LiTaO3 [R-3c]
functional: r2SCAN
remark: has imaginary modes
most negative phonon frequency: -172 cm⁻¹
high-frequency edge of the phonon DOS: 917 cm⁻¹

WO<sub>3</sub> [Pbcm, orthorhombic]
functional: r2SCAN
remark: has imaginary modes
most negative phonon frequency: -59 cm⁻¹
high-frequency edge of the phonon DOS: 1089 cm⁻¹
highest LO phonon frequency at Γ: 1060 cm⁻¹